AgPSe (space group Pnma) by r2SCAN+rVV10 => modulus of elasticity in shear 11 GPa, Young's modulus E 30 GPa
HgAsO3 (space group P-31m), (10-12) surface by r2SCAN+rVV10 => γ_surf 0.64 J/m²
MgNb2Si (space group P42/n) by r²SCAN => ρ 5.65 g/cm3, energy relative to competing phases 215 meV atom⁻¹, cohesive energy per atom 5.09 eV per atom, DOS(EF) 0.54 per eV per atom
Be₃WMo₂N₆ (space group P3m1) by r²SCAN => modulus of elasticity in shear 190 GPa, Young's modulus E 470 GPa
FeTi₃S₆ (space group P3̄1c) by r²SCAN => atomic volume 17.6 Å³ per atom
SrCa4Si2 (space group P21/m) by r²SCAN (remark: the magnetic order is undecided) => net magnetization 0.06 μB/atom
Co₄Ge (space group R3̄m) by r²SCAN => atomic volume 11.3 Å³ per atom
WMnIr₂ (space group Pmm2), double counting: fixed, bands: r2scan, kelvin: 600 by r2SCAN+DMFT at 600 K with a fixed double counting => magnetic-ion character at the poorer band edge in DMFT, set to 0 if gapless or if a wide band determines the gap 0.00 %